r²SCAN predicts that the (10-11) surface of Th7Ir3 (P63mc, no. 186) (outermost layer Ir, subsurface 2 Th (out of 3 Th) and 2 Th) has a work function Φ of 3.12 eV.